Computed values

LiMnO2 (space group Pmmn)
functional: derived from the RPA on the spins' coupling (on r2SCAN+U's orbitals)
RPA energy of the ferromagnetic state relative to the most stable antiparallel order: 90 meV per magnetic atom

monoclinic MoP3O9 (space group #9)
functional: derived from the RPA on the spins' coupling (on r2SCAN+U's orbitals)
remark: too small to rank the orders
RPA energy of the ferromagnetic state relative to the most stable antiparallel order: 0.8 meV per magnetic atom

Ba3FeSbO7 (space group I4mm)
functional: derived from the RPA on the spins' coupling (on r2SCAN+U's orbitals)
RPA energy of the ferromagnetic state relative to the most stable antiparallel order: 143 meV per magnetic atom